Simulation summary

compound & case & theory & remark & result \\
\hline
the gas-phase dissociative ionization e⁻ + Mo(NtBu)Me → Mo(NtBu) + CH3⁺ + 2 e⁻ & - & r2SCAN-D4//ωB97X-D3(BJ) & not checked against measurements; a ground state's spin is unsure & thermochemical threshold energy at 0 K 13.28 eV \\
hydrogen-passivated Si$_{0.5}$Ge$_{0.5}$(100)-(2×1) surface with a single H on every dimer atom & reaction Si-H* + PCl3 → Si-Cl* + PHCl2, 1.22 nm² surface unit cell, gas-phase pressure of 10 Pa & transition-state theory on r2SCAN+rVV10 & this method missed its lab check on sticking probabilities; one random arrangement of the alloy; the saddle covers only part of the step; with estimated vibrations & log10 of the prefactor of the reaction from the adsorbed state in s⁻¹ (250 °C) 11.9; log10 of the rate constant of the reaction from the adsorbed state in s⁻¹ (250 °C) -0.2 \\
Pd adatom on freestanding pristine 1H-WSe$_2$ monolayer, biaxially stretched by 2% & at the relaxed adatom position & r2SCAN+rVV10 & this method missed its lab check & distance from the sheet's mid-plane 2.86 Å \\
gas-phase ion-pair formation e⁻ + ZrCl3(OiPr) → ZrCl2(OiPr)⁺ + Cl⁻ + e⁻ & - & r2SCAN-D4//ωB97X-D3(BJ) & not checked against measurements & thermochemical threshold energy at 0 K 8.38 eV \\